Calculated properties

PBEsol gives trigonal LuYO3 (#156) a θD^el of 356.0 K.